Calculated properties

* Sc4RhIn3 (Im-3m): DFT-r2SCAN volume 20.7 Å³ per atom
* Zr2AgIn (P4/mmm): DFT-r2SCAN volume 20.8 Å³ per atom
* trigonal Y8Sc18AlN27 (yttrium scandium aluminum nitride) (P3m1): r²SCANh volume 12.2 Å³ per atom
* monoclinic intermetallic Pd4Cu5Al (C2/m), spin polarisation off: r²SCAN+rVV10 volume 12.9 Å³ per atom
* monoclinic InTe5 (indium telluride) (Cm): r²SCAN+rVV10 volume 31.3 Å³ per atom
* tetragonal intermetallic Hf4NiGa (P4/mcc): DFT-PBEsol volume 18.3 Å³ per atom
* cubic intermetallic Sr2Rh (Fm-3m): DFT-r2SCAN volume 32.2 Å³ per atom
* monoclinic intermetallic Sr2Ga (C2/m): r²SCAN+rVV10 volume 39.4 Å³ per atom
* orthorhombic Ba6Mg7F26 (barium magnesium fluoride) (Immm): DFT-r2SCAN volume 13.7 Å³ per atom
* orthorhombic Al5As3Se3 (Pmm2): r²SCAN+rVV10 volume 23.8 Å³ per atom
* trigonal GeSi3O8 (P3221): DFT-HSE06 volume 13.2 Å³ per atom
* monoclinic intermetallic Pd6Ag5Sn (P2/m): DFT-r2SCAN volume 16.3 Å³ per atom